[DD-r2SCAN] 4H-SiC [P63mc], N on C's site next to O on C's site, on the hexagonal site of C and the quasi-cubic site of C, net spin 0 μB at charge +1 and 1 μB at charge 0, in a metastable form at charge +1 (remark: one charge is never the lowest (negative U); from an extrapolated curve; such values missed their lab check): Franck–Condon relaxation energy in charge state 0 after a vertical transition from charge state +1 = 0.96 eV, Huang–Rhys factor S for relaxation in charge state 0 from the geometry of charge state +1 = 25
[HSE06] AlN, selenium dopant on a nitrogen site (Se_N), net spin 0 μB at charge +1 and 1 μB at charge 0 (remark: from an extrapolated curve; such values missed their lab check): Franck–Condon relaxation energy in charge state 0 after a vertical transition from charge state +1 = 1.23 eV, Huang–Rhys factor S for relaxation in charge state 0 from the geometry of charge state +1 = 23